RPBE//rev-vdW-DF2 predicts that the surface reaction SiCH2CHCH2* → CH2CHCH2* + Si* on the Si-terminated CoSi2(111) surface (remark: not checked against measurements) has a reaction energy relative to isolated adsorbed species, without coadsorbate interactions of 0.49 eV.
optB88-vdW//rev-vdW-DF2 predicts that the SiH2F2* → SiHF2* + H* step on the Ni-terminated δ-Ni2Si(100) slab (axes b < a < c) (remark: not checked against measurements) has a reaction energy relative to isolated adsorbed species, without coadsorbate interactions of 0.07 eV.
r²SCAN+rVV10 predicts that the reaction BuSH → SBu* + H* (by S-H scission; BuSH = butanethiol) on bare a-HfO2 (simulation cell cross-section 1.19 nm²) (remark: not checked against measurements; one patch of a glass that a learned potential made) has an energy of the adsorbed products relative to the separated reactants, with surface annealing of -2.28 eV.
r²SCAN+rVV10 gives the reaction H* + H* → H2(g) (recombinative desorption) at two bonded surface atoms (Al-H and N-H) on otherwise clean AlN(11-20) surface (periodic surface cell, 1.07 nm²) (remark: not checked against measurements) an E_rxn to fully separated products of 0.89 eV, an energy change of reaction up to the adsorbed products of 0.65 eV and an energy required to desorb the gaseous product of 0.24 eV.
optB88-vdW//rev-vdW-DF2 gives the reaction CF3C(O)CC(O)CF(O)O* → CF3C(O)CC(O)CFO* + O* on Cu(111) (remark: not checked against measurements) a reaction energy relative to isolated adsorbed species, without coadsorbate interactions of -0.31 eV.
RPBE//rev-vdW-DF2 gives H loss from HN(CH3)2* to give N(CH3)2* and H* on the Si-terminated (210) facet of TiSi (axis convention b < c < a) (remark: not checked against measurements) a reaction energy relative to isolated adsorbed species, without coadsorbate interactions of 0.58 eV.
rev-vdW-DF2 predicts that the reaction Ti(CH3)I3* + H* → TiI3* + CH4* on Al-terminated Al3Ti(110) (remark: this method puts whole depositions too far uphill) has a reaction energy relative to isolated adsorbed species, without coadsorbate interactions of -0.40 eV.
optB88-vdW//rev-vdW-DF2 gives the decomposition of surface-bound CHC(O)CC(C)O to surface-bound CC(O)CC(C)O and hydrogen adatom on Mo(321) (remark: not checked against measurements) a reaction energy relative to isolated adsorbed species, without coadsorbate interactions of 0.08 eV.
RPBE//rev-vdW-DF2 gives Co(CH2CHCH2)(CO)3* → Co(CO)3* + CH2CHCH2* on Co/Si-terminated CoSi(100) (remark: this method puts whole depositions too far uphill) a reaction energy relative to isolated adsorbed species, without coadsorbate interactions of -1.93 eV.
r²SCAN+rVV10 predicts that the reaction AcOH* → AcOH at a full inhibitor layer of acetic acid (bound by AcOH + OH* → C2H3O2* + H2O; 3.9 per nm²) on OH-terminated amorphous Ta2O5 (4.7 OH nm⁻²) (simulation cell cross-section 1.27 nm²) (remark: this method missed its lab check on layers' densities and losses; one patch of a glass that a learned potential made; the slab has a lower form) has a reaction energy before product desorption of 0.32 eV, an E_rxn, separated final state of 0.89 eV and an energy of desorption of the volatile product of 0.57 eV.
r²SCAN+rVV10 gives the reaction Hf-N + HF → Hf-F + H-N of one molecule with one Hf-N bond in a-Hf2Si2O5N2 (at one 2.12 Å bond picked for a low product, with the attacked Hf bonded to 3 N and 3 O, and the leaving N to 2 Si and 1 Hf at angles of 121° and 123° to the bond) (remark: this method missed its lab check on reaction energies; a learned potential made the glass; other bonds change too; the search is unsure in glasses with a metal; the molecule splits at another bond first; the attacked bond doesn't fully break) an E(product) − E(empty glass) − E(free molecule) of -2.20 eV.
rev-vdW-DF2 gives dissociation of adsorbed RuH2(PF3)2 into RuH(PF3)2* and H* on Al-terminated RuAl(100) (remark: this method puts whole depositions too far uphill) a reaction energy relative to isolated adsorbed species, without coadsorbate interactions of 0.63 eV.